Calculated properties

compound	symmetry	method	result
ScRh3C	Pm-3m	r2SCAN	plasma frequency ωp 1.00 eV; Fermi-surface rms average of vF 2.78 ×10⁵ m/s; electrical resistivity times electron MFP 169 ×10⁻¹⁶ Ω m²
CuAu4Zn2Al	R-3m	r2SCAN	plasma frequency ωp 8.46 eV; Fermi-surface rms average of vF 13.3 ×10⁵ m/s; electrical resistivity times electron MFP 9.45 ×10⁻¹⁶ Ω m²; smallest intraband plasma frequency 7.88 eV; Drude plasma energy (maximum over directions) 8.74 eV; electrical resistivity times electron mean free path (ρ·λ) for transport along the best axis 8.82 ×10⁻¹⁶ Ω m²
Fe3Co4Ir	P4/mmm	r2SCAN	plasma frequency ωp 5.87 eV; Fermi-surface rms average of vF 4.76 ×10⁵ m/s; electrical resistivity times electron MFP 8.87 ×10⁻¹⁶ Ω m²; smallest intraband plasma frequency 5.80 eV; Drude plasma energy (maximum over directions) 6.01 eV; electrical resistivity times electron mean free path (ρ·λ) for transport along the best axis 8.59 ×10⁻¹⁶ Ω m²
Rh2GaSi	P4/mmm	r2SCAN	plasma frequency ωp 5.19 eV; Fermi-surface rms average of vF 6.47 ×10⁵ m/s; electrical resistivity times electron MFP 14.0 ×10⁻¹⁶ Ω m²; smallest intraband plasma frequency 4.52 eV; Drude plasma energy (maximum over directions) 6.32 eV; electrical resistivity times electron mean free path (ρ·λ) for transport along the best axis 9.89 ×10⁻¹⁶ Ω m²
Cu3Fe(PO4)4	Pm	r2SCAN+U	plasma frequency ωp 1.05 eV; Fermi-surface rms average of vF 1.88 ×10⁵ m/s; electrical resistivity times electron MFP 101 ×10⁻¹⁶ Ω m²; smallest intraband plasma frequency 0.07 eV; Drude plasma energy (maximum over directions) 1.80 eV; electrical resistivity times electron mean free path (ρ·λ) for transport along the best axis 34.3 ×10⁻¹⁶ Ω m²
Ba2Pt6ZnSn	C2/m	r2SCAN	plasma frequency ωp 2.63 eV; Fermi-surface rms average of vF 4.63 ×10⁵ m/s; electrical resistivity times electron MFP 35.8 ×10⁻¹⁶ Ω m²; smallest intraband plasma frequency 1.91 eV; Drude plasma energy (maximum over directions) 3.27 eV; electrical resistivity times electron mean free path (ρ·λ) for transport along the best axis 25.3 ×10⁻¹⁶ Ω m²
ReAl6	Cmcm	r2SCAN	plasma frequency ωp 3.20 eV; Fermi-surface rms average of vF 5.63 ×10⁵ m/s; electrical resistivity times electron MFP 29.0 ×10⁻¹⁶ Ω m²; smallest intraband plasma frequency 2.44 eV; Drude plasma energy (maximum over directions) 3.58 eV; electrical resistivity times electron mean free path (ρ·λ) for transport along the best axis 22.0 ×10⁻¹⁶ Ω m²
Sc3Te3Se	I4_132	r2SCAN+rVV10	plasma frequency ωp 2.58 eV; Fermi-surface rms average of vF 3.72 ×10⁵ m/s; electrical resistivity times electron MFP 28.7 ×10⁻¹⁶ Ω m²